Compound  Case  Method  Remark  Result
chlorinated α-Al2O3(0001), with 5.1 terminal Cl and 5.1 bridging OH per nm²  surface Al atom (bonded to 3 O and Cl, and to O of the adsorbate; 1.9 Å below the adsorbate-free surface's top heavy atom; one of 2 alike) beside the adsorbed product of the step O-H* + Ti(OiPr)4 → O-Ti(OiPr)3* + iPrOH, coverage 0.73 per nm²  HSE06 ΔSCF on r2SCAN+rVV10 geometries  its lab check passed, but had no case like this; the product may have lower forms  Al 2p3/2 binding energy shift relative to the substrate peak 0.29 eV
(NH₂ + H)/AlN(101̄0) (one Al-NH₂ bond per top Al, one N-H bond per top N)  Al atom (bonded to 3 C, and to N of the surface) of intact adsorbed AlMe3, θ = 1.08 nm⁻²  PBEsol ΔSCF on r2SCAN+rVV10 geometries  not checked against measurements  Al 2p3/2 core-level shift vs. Al bonded to 3 C in gas-phase Al(CH3)3 -3.16 eV
(101) face of alpha-cristobalite SiO₂ carrying 4.9 hydroxyls per square nanometre as single silanols  Al atom (in C2H4Al; bonded to 2 C, and to 2 O of the surface) of the adsorbed product of the step O-AlEt2* → O-Al(CH2CH2)* + C2H6 (earlier: AlEt3 monomer binds at O-H and loses Et as C2H6), θ = 0.61 nm⁻²  r2SCAN ΔSCF on r2SCAN+rVV10 geometries  not checked against measurements; the product may have lower forms  Al 2p3/2 BE shift vs. Al bonded to 3 C in AlEt3(g) 0.35 eV; initial-state part of the Al 2p3/2 shift (relative to Al bonded to 3 C in gaseous AlEt3) 0.91 eV; final-state (screening) part of the Al 2p3/2 shift (relative to Al bonded to 3 C in gaseous AlEt3) -0.56 eV